First-principles data

HSE06 run on triclinic Pb7S2Te5 [P-1, No. 2], sodium on the lead site (next to 6 Te), 1/14 substitution finished: substitution energy E_sub = -0.28 eV
r2SCAN run on cubic Ag3AsO4 [P-43n, No. 218], tantalum on the arsenic site, 1/4 substitution finished: substitution energy E_sub = -4.59 eV
r2SCAN+SOC run on rhombohedral Ga7Te10 [R32, No. 155], copper on the gallium site (site 2 of 3), 1/14 substitution (remark: doubtful: it includes the strain energy of another functional's geometry) finished: substitution energy E_sub = 0.85 eV
r2SCAN run on zinc-blende GaSb [F-43m], Sn substituting for Sb, 1 in 16 (remark: doubtful) finished: substitution energy E_sub = 0.67 eV
r2SCAN+rVV10 run on PtNi3CuAl3 [P4mm], Fe substituting for Pt, 1 in 4 finished: substitution energy E_sub = 1.55 eV
PBEsol run on monoclinic Ga2S3, antimony on the gallium site (site 1 of 2), 1/24 substitution finished: substitution energy E_sub = 2.01 eV
HSE06 run on Ga4Al2P3As3 [Pm], Pb substituting for Al (next to 2 As and 2 P), 1 in 4 (remark: doubtful: it includes the strain energy of another functional's geometry) finished: substitution energy E_sub = 2.66 eV
vdW-DF3-opt1 run on tetragonal Al4GaRhSc [P4/mmm, No. 123], indium on the aluminum site, 1/16 substitution (remark: doubtful: it includes the strain energy of another functional's geometry) finished: substitution energy E_sub = 0.67 eV
HSE06 run on CaPd4Ge2 [P42/mnm], Ag substituting for Pd, 1 in 16 finished: substitution energy E_sub = 1.14 eV
PBEsol run on D024 TiPt3 [P63/mmc], Li substituting for Pt (site 2 of 2), 1 in 24 finished: substitution energy E_sub = 0.29 eV
HSE06 run on tetragonal SnIn3 [P4/mmm, No. 123], gallium on the tin site, 1/8 substitution (remark: doubtful) finished: substitution energy E_sub = -0.07 eV
PBEsol run on 2H-Ge, substitutional nickel dopant, 1/48 substitution (remark: doubtful) finished: substitution energy E_sub = 0.92 eV